According to Boltzmann equation in the hybrid HSE06, Mo$_{2}$SiO$_{8}$ (space group P2/c) has a fraction of the lattice thermal conductivity due to wave-like tunneling at 300 K with the HSE06 hybrid functional of 6.34 %, a HSE06 Boltzmann-transport lattice thermal conductivity anisotropy (highest/lowest direction) at 300 K of 1.53, a HSE06 Boltzmann-transport lattice thermal conductivity κ$_{l}$ along the poorest-conducting direction at 300 K of 7.11 W/m-K, a mean fractional phonon linewidth ⟨Γ/ω⟩ at T = 300 K from HSE06 of 1.5 % and a HSE06-BTE ⟨κ$_{l}$⟩ at 300 K of 8.38 W/m-K. At the r2SCAN level, Ca$_{3}$RhN$_{3}$ (calcium rhodium nitride) (space group P6$_{3}$/m) shows a ρ of 3.87 g/cm^3, a decomposition energy (negative if stable) of 53 meV per atom, an E$_{coh}$ of 4.47 eV/atom and a density of states at the Fermi energy of 0.53 per eV per atom. According to r2SCAN, a (102)-oriented surface of sodium manganese titanium telluride NaMnTiTe4 (space group #6) has an E$_{surf}$ of 0.23 J m⁻². According to r2SCAN, the ordered In$_{0.75}$Ga$_{0.25}$Te (310) surface (space group I$\bar{4}$2m) has an E$_{surf}$ of 0.14 J m⁻². According to Boltzmann equation in r2SCAN, CaAsP2 (space group P-1) (temperature: 300) (remark: without scattering by electrons) has a r2SCAN direction-averaged lattice thermal conductivity κ$_{L}$ at 300 K of 4 W/m-K, a r2SCAN BTE phonon thermal conductivity κ$_{ph}$ in the direction of poorest heat conduction at 300 K of 2.75 W/m-K and a r2SCAN Boltzmann-transport lattice thermal conductivity anisotropy (highest/lowest direction) at 300 K of 1.88. At the G0W0 with spin-orbit coupling level, CdAg$_{2}$SiTe$_{2}$Se$_{2}$ (space group C2) shows a theoretical energy gap of 1.24 eV. According to phonons at Γ and the response to a field (r2SCAN), K$_{2}$AgSb (potassium silver antimonide) (space group Cmcm) has an AMSET input static dielectric constant ε$_{0}$ of 10.7 and an effective polar phonon energy of 15 meV. According to r2SCAN+rVV10, for the best-conducting or the mean polarisation, Si2TeSe (space group Pm) has a photon energy at which the imaginary part of the interband dielectric function reaches 1 (highest-conductivity polarization or polarization average) of 0.47 eV.